Computed values

formula  space group  case  functional  magnesium–antimony distance for the 4 closest antimony neighbors [Å]  Mg–Sb bond-stretching force constant (4 nearest Sb neighbours) [eV/Å²]
cubic AlSb  F-43m, no. 216  magnesium-for-aluminum substitution, defect charge of -1  DFT-HSE06  2.74  4.2